* gas-phase dissociative ionization e⁻ + CuCl(CNMe) → CuCl⁺ + CNMe + 2 e⁻, CNMe: methyl isocyanide: PBE0-D3(BJ)//ωB97X-D3(BJ) (remark: not checked against measurements) minimum energy thermochemically required for the reaction at 0 K 12.26 eV
* gas-phase dissociative ionization e⁻ + AlMe3(NCMe) → AlMe3 + MeCN⁺ + 2 e⁻, NCMe: acetonitrile: B2GP-PLYP-D3(BJ)//ωB97X-D3(BJ) (remark: not checked against measurements) minimum energy thermochemically required for the reaction at 0 K 12.80 eV
* gas-phase dissociative ionization e⁻ + c-C5H10 → C5H9⁺ (SMILES [CH]1CCCC1) + H + 2 e⁻, parent molecule: cyclopentane: r2SCAN-D4//ωB97X-D3(BJ) minimum energy thermochemically required for the reaction at 0 K 10.98 eV
* the gas-phase dissociative ionization e⁻ + ReO3Br → ReO3 + Br⁺ + 2 e⁻: r2SCAN-D4//ωB97X-D3(BJ) (remark: not checked against measurements) minimum energy thermochemically required for the reaction at 0 K 15.62 eV